Simulation summary

- clean TiN(100), surface Ti atom (bonded to 5 N, and to F of the adsorbate; 0.1 Å below the adsorbate-free surface's top heavy atom) beside reacted hexafluoroacetylacetone (enol) (split into C5H2F5O2 (on Ti) and F (on Ti)), coverage 0.86 × 10¹⁴ cm⁻²: r²SCAN+rVV10 (remark: other products may be lower) shortest bond length Ti-N 2.03 Å, longest bond length Ti-N 2.12 Å, bond length Ti-F (to the adsorbate) 2.38 Å
- adsorbate-free (111) surface of CoSi2 with Si/Co/Si as its top three atomic layers, Ti atom (bonded to 4 N, and to Co of the surface) of intact adsorbed Ti(NMe2)4, coverage 0.91 × 10¹⁴ cm⁻²: r²SCAN+rVV10 shortest bond length Ti-N 1.97 Å, longest bond length Ti-N 2.21 Å, bond length Ti-Co (to the surface) 3.24 Å, height above the adsorbate-free surface's top heavy atom 1.8 Å
- bare amorphous InGaZnO4, Ti atom (bonded to 4 N, and to O of the surface) of intact adsorbed Ti(NMe2)4, coverage 0.86 per nm²: r²SCAN+rVV10 (remark: one small patch, and a learned potential made the glass; at best metastable, as a reacted form is lower) shortest bond length Ti-N 1.89 Å, longest bond length Ti-N 2.20 Å, bond length Ti-O (to the surface) 2.00 Å, height above the adsorbate-free surface's top heavy atom 1.0 Å